Simulation summary

DFT (r2SCAN) predicts that scandium hafnium copper germanide (ScHfCu2Ge2) (space group P3m1) has a states at Fermi level with spin-orbit coupling of 0.38 per eV per atom.
r2SCAN+rVV10 gives C6H6CdCl2N4 (space group P2_1/c) a calculated band gap of 3.46 eV.
DFT (r2SCAN) predicts that Ta4GeC2Sb (space group P-6m2) has an absorption of a small sphere in water (400 to 700 nm) of 13 μm²/μm³ and an absorption of a small sphere in water (700 to 1350 nm) of 4.3 μm²/μm³.
r2SCAN+rVV10 gives cesium silver neptunium selenide (CsAgNpSe3) (space group Cmcm) a nearest neighbours (Ag–Se) of 2.59 Å, a nearest neighbours (Np–Se) of 2.86 Å and a nearest neighbours (Cs–Se) of 3.59 Å.
r2SCAN+U predicts that Li4PbMnO6 (space group C2) has a mean Bader charge (Li) of 0.90 e, a mean Bader charge (Pb) of 2.08 e, a mean Bader charge (Mn) of 1.98 e and a mean Bader charge (O) of -1.28 e.
r2SCAN+rVV10 predicts that C12H9ClN4O3 (space group Cc) has an energy above hull of 389 meV/atom, a cohesive energy of 5.01 eV/atom and a density of 1.58 g/cm³.
DFT (r2SCAN) predicts that Sr3Cu2Fe2O5Se2 (space group I4/mmm) has a mean Bader charge (Sr) of 1.57 e, a mean Bader charge (Cu) of 0.35 e, a mean Bader charge (Fe) of 1.72 e, a mean Bader charge (O) of -1.34 e and a mean Bader charge (Se) of -1.08 e.
r2SCAN+rVV10 predicts that C8H15ClN2O (space group P-1) has a field gradient Vzz (O) of -18.9 ×10²¹ V/m², a field gradient's asymmetry (O) of 0.89, a quadrupole coupling size (O) of 11.7 MHz, a highest NQR line (O) of 3.15 MHz, a field gradient Vzz (Cl) of 0.55 ×10²¹ V/m² and a field gradient's asymmetry (Cl) of 0.78.